Computed values

crystal  symmetry  functional  volume per atom [Å³ per atom]
ordered Sr0.5Ca0.5TiO3  P4/mmm  r²SCAN  11.7